DFT results

Q: What does HSE06-D3(BJ)//r2SCAN+rVV10 give for the etch step (*NH)3SiF + HCl(g) → (*NH)2SiClF + *NH2 (HCl breaking the Si-N back bond; NH in place of three of the site's O neighbours) on hydroxylated α-cristobalite SiO2(101) surface with a single-silanol density of 4.9 OH/nm² (cell area 1.63 nm²) (remark: r2SCAN+rVV10 missed its lab check on barriers; a higher saddle may lie on the way; the saddle covers only a later part of the step)?
A: The activation barrier (from the adsorbed state) is 0.73 eV, the transition-state energy (relative to the separated reactants) is 0.23 eV and the overall barrier (largest rise from any state to a later one) is 0.73 eV.

Task: estimate the r2SCAN+rVV10 result for the ligand transfer F* + Si(CH3)3(NMe2) → NMe2* + SiF(CH3)3, which hands NMe2 to a top In atom (originally bonded to 3 O and 3 F) on fluorinated bixbyite In2O3(111), F areal density 3.4 × 10¹⁴ cm⁻² (cell area 1.78 nm²) (remark: this method missed its lab check on barriers; a higher saddle may lie on the way; the barrier may be largely the molecule's release from another site).
Answer: activation barrier (from the adsorbed state) 1.78 eV, transition-state energy (relative to the separated reactants) 0.73 eV and reverse barrier (from the adsorbed products) 0.50 eV

Task: estimate the r2SCAN+rVV10 result for the reaction SiH2I2(g) → SiH2I* + I* (dissociative adsorption) at two neighbouring rebonded atoms at a step's foot (bare Si and bare Si) on otherwise H-covered Si(001)-(2×1) with SB steps (rebonded) (surface supercell of 4.73 nm²) (remark: this method missed its lab check on barriers).
Answer: activation barrier (from the adsorbed state) 0.11 eV, transition-state energy (relative to the separated reactants) -0.49 eV and reverse barrier 2.35 eV

Q: What does optB88-vdW//r2SCAN+rVV10 give for the reaction O-H* + MoF6 → O-MoF5* + HF on amorphous Ta2O5 with 4.7 OH per nm² (1.27 nm² cell) (remark: r2SCAN+rVV10 missed its lab check on barriers; a lower path may exist; a proton moves first, over the path's highest saddle; includes a surface proton's move; one patch of a glass that a learned potential made; other bonds change too; the slab has a lower form)?
A: The activation barrier (from the adsorbed state) is 0.06 eV.